Computed values

Compound & Symmetry & Case & Functional & Result & measured \\
\hline
antiperovskite Ca$_{3}$SbN & - & ion: N, by: vacancy, directions: 1 & a learned potential (on structures that it relaxed and DFT didn't) & MLIP migration energy for vacancy-mediated N diffusion along the most favorable pathway 3.74 eV & - \\
BaSr$_{2}$Br$_{6}$ & P-31m, No. 162 & - & G0W0 from r²SCAN & calculated E$_{g}$^QP (G₀W₀) 7.27 eV & - \\
Tb16FeP15 & Im-3m & (100) surface & DFT (PBEsol) & specific surface energy 0.87 J/m² & - \\
InAl2N3 & Cm & - & r²SCAN+rVV10 & mass per unit volume 4.87 g/cm³; decomposition energy (negative if stable) 97 meV/atom; cohesion energy 5.16 eV atom⁻¹ & - \\
pyrite-type SiAs$_{2}$ & - & - & r2SCAN meta-GGA & mass per unit volume 5.32 g/cm³; decomposition energy (negative if stable) 146 meV/atom; cohesion energy 3.44 eV atom⁻¹; density of states at the Fermi level 0.15 per eV per atom & SiAs2 (Pbam): density = 4.3 g/cm³ \\
Ti$_{5}$Sb$_{3}$ & Pnma, No. 62 & - & r²SCAN+rVV10 & elongation of the Wulff shape 1.13; flatness of the Wulff construction 1.06; largest {hkl} Wulff area fraction 23 %; average surface energy γ$_{avg}$ of the Wulff particle 1.329 J/m²; formation energy of a 5-nanometer particle -0.381 eV atom⁻¹ & - \\
CoV3O8 & Iba2 & - & r²SCAN+U & E$_{form}$ -2.22 eV atom⁻¹ & - \\
La3AgSnSe7 & P63 & - & HSE06 hybrid DFT & calculated band gap 2.21 eV & - \\
ZrSi2 & Cmcm & (131) surface & DFT (PBEsol) & specific surface energy 1.77 J/m² & - \\
Ba7CdGa32O56 & C2 & - & r2SCAN meta-GGA & E$_{form}$ -2.24 eV atom⁻¹ & - \\
Ca$_{35}$PdN$_{12}$Te$_{18}$ & P1, No. 1 & - & r2SCAN meta-GGA & E$_{form}$ -1.50 eV atom⁻¹ & - \\
C$_{2}$H$_{6}$N$_{4}$S$_{2}$ & C2/c, No. 15 & (11-1)-oriented surface & r²SCAN+rVV10 & specific surface energy 0.22 J/m² & - \\